Calculated properties

1. reconstructed adsorbate-free β-Si₃N₄(0001), one impact of a neutral 15 eV Ar atom, normal incidence, aimed 0.1 Å from the highest Si atom, along a line passing 0.10 Å from Si 0.6 Å below the top and 1.66 Å from N at the top, slab at 0 K, depths measured down from the host's highest atom, negative above it: r2SCAN molecular dynamics (remark: one trajectory, not a mean) projectile depth after 1.3 fs -3.19 Å, projectile depth after 8.9 fs -2.54 Å, projectile depth after 16.6 fs -1.89 Å, projectile depth after 24.8 fs -1.25 Å, projectile depth after 30.9 fs -0.89 Å, projectile depth after 47.2 fs -0.85 Å